DFT results

PBEsol ΔSCF on r2SCAN geometries gives a complex of Ge replacing Al and Zr replacing Al in wurtzite AlN (P63mc, No. 186) (charge 0, atom: N with 3 Al at 1.80 to 2.00 Å and 1 Zr at 2.01 Å, 2.0 Å from the defect) (remark: such values missed their lab check) a core-level N 1s binding-energy shift (relative to the perfect crystal) of -1.35 eV.
r2SCAN ΔSCF on r2SCAN+rVV10 geometries predicts that an N atom (bonded to 2 N, and to Ti of the surface) of intact adsorbed benzotriazole on TiO2(101) (anatase, clean surface) (adsorbed at an areal density of 0.86/nm²) (remark: not checked against measurements) has a core-level N 1s binding-energy shift (relative to N bonded to 2 N in gaseous benzotriazole) of 0.04 eV, an initial-state part of the N 1s shift (relative to N bonded to 2 N in gaseous benzotriazole) of 1.41 eV and a final-state (screening) part of the N 1s shift (relative to N bonded to 2 N in gaseous benzotriazole) of -1.37 eV.
PBEsol ΔSCF on r2SCAN+rVV10 geometries gives an N atom (in F4H3N2W; bonded to 2 H, N and W) of the adsorbed product of the step O-WF5* + N2H4 → O-WF4(NHNH2)* + HF (earlier: WF6 binds at O-H and loses F as HF) on low-cristobalite SiO2 (101) facet terminated by single silanols at 4.9/nm² (adsorbed at an areal density of 0.61/nm²) (remark: not checked against measurements; the product may have lower forms) a core-level N 1s binding-energy shift (relative to N bonded to 2 H and N in gaseous N2H4) of 1.61 eV.
r2SCAN ΔSCF on r2SCAN+rVV10 geometries gives an N atom (bonded to 2 C and Si, and to Ta of the surface; one of 2 alike) of intact adsorbed SiMe2(NMe2)2 on bare Ta(110) (coverage 0.81 per nm²) (remark: not checked against measurements; at best metastable, as a reacted form is lower) a core-level N 1s binding-energy shift (relative to N bonded to 2 C and Si in gaseous SiMe2(NMe2)2, after adding the adsorbate-free surface's work function) of 1.22 eV, an initial-state part of the N 1s shift (relative to N bonded to 2 C and Si in gaseous SiMe2(NMe2)2, after adding the adsorbate-free surface's work function) of 3.56 eV and a final-state (screening) part of the N 1s shift (relative to N bonded to 2 C and Si in gaseous SiMe2(NMe2)2, after adding the adsorbate-free surface's work function) of -2.34 eV.